compound & space group & functional & result \\
\hline
SrY₂Mg₃ & P4/mmm & r²SCAN & shear modulus μ 20.7 GPa; elastic modulus 51.7 GPa; Poisson's ratio σ 0.25; ρ_calc 3.07 g/cm³; incompressibility K 34.0 GPa; elastic anisotropy (universal index) 1.9 \\
RbK2YF6 & P21/c & r²SCAN & E_form -3.6 eV atom⁻¹ \\
Na₂AgPbCl₈ & P1̄ & HSE & largest sphere-integrated Ag moment magnitude 0.42 μ_B; largest sphere-integrated Cl moment magnitude 0.12 μ_B \\
K₂Mg₃SiAs₄ & C222 & r2SCAN+rVV10 & avg. Bader charge (K) 0.81 e; avg. Bader charge (Mg) 1.59 e; avg. Bader charge (Si) 0.78 e; avg. Bader charge (As) -1.79 e \\
Nb₂(PO₄)₃ & C2/c & r²SCAN & interband contribution to ε2 at 3 eV 0.00; interband contribution to ε2 at 5 eV 4.3 \\
C₆H₅OF & P2₁ & r2SCAN+rVV10 shifted to the HSE06 gap & RI at 589 nm (24° from the c axis) 1.64; refractive index n along [010] at λ = 589 nm 1.76; index of refraction at 589 nm along a principal axis tilted 41° from a 1.95 \\
Sr₂AuIn₇ & P4mm & r²SCAN & cell volume per atom 28 A^3/atom \\
La₂Ni₃ZnSn₄ & P4̄m2 & r²SCAN & La 5d PDOS at EF (states/eV/La atom) 0.61; La 4f PDOS at EF (states/eV/La atom) 0.093; Ni 3d PDOS at EF (states/eV/Ni atom) 0.50; Zn 3d PDOS at EF (states/eV/Zn atom) 0.010; Sn 5s PDOS at EF (states/eV/Sn atom) 0.032; Sn 5p PDOS at EF (states/eV/Sn atom) 0.29 \\
PdCu₂Au & Pmmn & r²SCAN & 450 nm reflectance 54 %; 550 nm reflectance 61 %; 633 nm reflectance 64 %; 650 nm reflectance 65 % \\
FrIBr₆ & C2/m & r2SCAN + SOC & r2SCAN+SOC band gap 1.06 eV \\
V₄MnGa & P4/mmm & r²SCAN & DOS(EF) 0.74 per eV per atom \\
KO₄H₄F & Pbca & r²SCAN & O–H nearest-neighbor distance 0.98 Å; H–F nearest-neighbor distance 1.56 Å; K–F nearest-neighbor distance 2.70 Å \\
MgNiAl₄ & Pmma & r²SCAN & interband contribution to ε2 at 3 eV 18; interband contribution to ε2 at 5 eV 5.0 \\
HfTa5Nb6 & Immm & r²SCAN & DOS at EF with SOC 1.37 per eV per atom; cohesive energy Ec including the spin-orbit interaction 6.78 eV atom⁻¹ \\
C₁₆H₁₁AgN₄O₃ & P1̄ & r2SCAN+rVV10 & cell volume per atom 11 A^3/atom \\
LaRh₂Ga & R3̄m & r²SCAN & La 5d PDOS per atom integrated over occupied states 2.0; occupied La 5d band center relative to the Fermi level -2.28 eV; La 4f PDOS per atom integrated over occupied states 0.2; occupied La 4f band center relative to the Fermi level -1.58 eV; Rh 4d PDOS per atom integrated over occupied states 8.4; occupied Rh 4d band center relative to the Fermi level -2.08 eV \\